| crystal | case | theory | remark | Al(film)–W(electrode) contacts per unit interface area [per nm²] | length of the shortest contact between aluminum in the film and tungsten in the electrode [Å] | average Al(film)–W(electrode) bond length [Å] |
|---|---|---|---|---|---|---|
| short-circuited W(110)/wurtzite AlN(0001)/W(110) capacitor | 12 cation planes thick, bcc W strained to fit the film, abrupt single-domain model, at the interface that the polarization points toward | r2SCAN+rVV10 | not checked against measurements | 26.4 | 2.75 | 3.01 |